DFT results

Task: estimate the HISS result for magnesium incorporated on the silicon sublattice (Mg_{Si}) in 3C-SiC (space group F-43m) (M_tot = 1 μ_B at q = -1, M_tot = 0 μ_B at q = -2) (remark: such barriers missed their lab check, and real ones can be far lower).
Answer: classical electron trapping barrier from configuration-coordinate potential energy curves, defect charge -1 before capture 0.20 eV, Marcus electron-capture barrier, q = -1 0.24 eV and ΔEb for h⁺ capture (Marcus), initial charge state -2 0.54 eV